DFT results

BaAg (Pnma) by DFT (r2SCAN) -> percent change in lattice parameter a per 1% change in volume 0.32, Δb/b (%) per 1% ΔV/V 0.21, percentage lattice strain Δc/c at 1% volume dilatation 0.47
Bi₂TeO₆ (P2₁/c) by DFT (r2SCAN) -> percent change in lattice parameter a per 1% change in volume 0.18, Δb/b (%) per 1% ΔV/V 0.45, percentage lattice strain Δc/c at 1% volume dilatation 0.42
CuAu-ordered InGaP₂ (P-4m2) by DFT (r2SCAN) -> percent change in lattice parameter a per 1% change in volume 0.35, percentage lattice strain Δc/c at 1% volume dilatation 0.31
BaAl2O4 (P6322) by DFT (r2SCAN) -> percent change in lattice parameter a per 1% change in volume 0.38, percentage lattice strain Δc/c at 1% volume dilatation 0.25